TlInSe3 (R3m) by LDA → lowest Γ-point phonon frequency excluding acoustic modes (imaginary reported as negative) 28.40 1/cm
wurtzite GaAs, -1.5% uniaxial strain along [11-20] by r²SCAN → hole conductivity effective mass (directional harmonic mean) 0.144 m_0, strain energy per atom 2.071 meV per atom, σ (uniaxial, tension positive) -1.936 GPa [measured: unstrained GaAs (F-43m): hole mass 0.5 m_e (298 K)]
TaLuO₄ (P2/c), +1.5% uniaxial strain along [100], other dimensions held by GGA-PBE (remark: doubtful) → hole conductivity effective mass (directional harmonic mean) 2.696 m_0
Sn₃HfS₈ (P4̄m2), at 3 GPa by PBE+D3(BJ) → mean atomic volume 21 Å³/atom
Ta5NbN6 (R3), at 12 GPa by GGA-PBE → electronic DOS in a window of about ±0.4 eV centered on the Fermi energy 0.239 states/eV per atom
Ge3Si5 (Cm), +1.5% biaxial strain in the (100) plane by GFN1-xTB (tight binding) → mean atomic volume 24 Å³/atom
Al₄NAsSb₂ (R3m) by LDA → density 4.154 g/cm³, average nearest-neighbor distance 2.301 Å, lattice parameter a 3.919 Å, unit cell dimension c 39.70 Å, d_avg (Al site to first-shell neighbours) 2.393 Å
ordered YSc₀.₅In₀.₅N₂ (P2/m) by r²SCAN → mean atomic volume 13 Å³/atom
TiSi₂O₆ (C222), +1% uniaxial strain along [100] by PET-OMat-S+D3(BJ) (machine-learned potential) → mean atomic volume 16 Å³/atom
hcp Y (P63/mmc) by MACE-MPA-0 (machine-learned potential) (remark: without LO-TO splitting) → ω_max(Γ) 105 1/cm
KYF4 (R-3m) by GGA-PBE → static dielectric constant κ 9
Heusler MnNi₂Sb (Fm3̄m) by GGA-PBE → lattice parameter a 6.065 Å, density 8.755 g/cm³, average nearest-neighbor distance 2.626 Å [measured: a = 6.027 Å (L2_1 Heusler austenite)]
Pd5B (I4/mmm), +2.4% uniaxial strain along [110] by GGA-PBE → lattice parameter a 3.156 Å, unit cell dimension c 17.37 Å, density 10.42 g/cm³, average nearest-neighbor distance 2.254 Å, smallest first-neighbour distance of boron 1.965 Å, distance from B to its farthest first-shell neighbor 2.254 Å
ordered Mg₀.₅Zn₀.₅Sc₂O₄ (F4̄3m), -1.2% uniaxial strain along [001] by rev-vdW-DF2 → hole conductivity effective mass (directional harmonic mean) 1.071 m_0
HgSe (P3221) by PBE0 → calculated band-gap energy 2.6 eV [measured: HgSe (F-43m): band gap 0.0 eV (zero-gap material)]
zinc-blende SiGe (F-43m) by GFN1-xTB (tight binding) → hole conductivity effective mass (directional harmonic mean) 0.209 m_0